Calculated properties

ZnHf₄P [I422, #97] by r2SCAN -> mean imaginary part of the interband dielectric function from 800 to 2500 nm 34
CaNi5Zn7 [Imm2] by r2SCAN -> minimum Ni–Zn interatomic distance 2.43 Å, Ni–Ni nearest-neighbor distance 2.46 Å, minimum Ca–Zn interatomic distance 2.80 Å
Al₃NiMg₂ [P6₃/mmc, #194] by r2SCAN -> real part of the relative permittivity at 633 nm -11, imaginary part of the relative permittivity at 633 nm 33
CuPd₄Fe₃ [P4/mmm, #123] by r2SCAN -> Bader partial charge averaged over Fe sites 0.61 e, Bader partial charge averaged over Pd sites -0.51 e, Bader partial charge averaged over Cu sites 0.20 e